formula  space group  system  functional  remark  change in the rigid work of separation per H atom (from the pure crystal's) [eV]  peak traction (in rigid separation, estimated at r2SCAN's peak opening) [GPa]  relative change in the peak traction (from the pure crystal's, estimated at r2SCAN's peak opening) [%]
ruthenium (Ru)  No. 194  (0001) cleavage with H occupying interstitial sites on the fracture plane, 15.79 H atoms/nm² (1 per primitive in-plane cell), charge-neutral supercell, cleaved between atomic layers 2.13 Å apart  RPBE on rescaled r²SCAN geometries  not checked against measurements  -0.80  27.2  -20.2
Mo  Im-3m  cleavage through a sheet of interstitial H in the (100) plane, 10.07 H per nm² or 1 per primitive cell of the plane, neutral cell, cut between atomic planes 1.58 Å apart  r²SCAN+rVV10 on r²SCAN geometries  not checked against measurements; r2SCAN probably overstates the clean faces' magnetism  -0.84  36.7  -17.7
aluminum (Al)  No. 225  (111) cleavage with H occupying interstitial sites on the fracture plane, hydrogen sheet concentration 4.84/nm², equivalent to 1 in every 3 primitive planar cells, neutral supercell, split at an interlayer distance of 2.30 Å  r²SCAN+rVV10 on r²SCAN geometries  not checked against measurements  -0.51  11.0  -22.0